When iron diffusion by exchange with a vacancy in HfB2 (P6/mmm, no. 191) (replacing hafnium, with a hafnium-site vacancy as its partner) is calculated with PBEsol on r²SCAN geometries (remark: not checked against measurements; may not be converged with the cell's size), the Eb(solute–vacancy), with Eb > 0 for attraction is -0.04 eV.
When opening of the adsorbed cyclo[CCHCHCHCH] ring into CHCHCHCHC* on Si-terminated Mo5Si3(110) is calculated with rev-vdW-DF2 (remark: this method missed its lab check), the ETS − EIS, with the adsorbed reactant as initial state is 1.00 eV.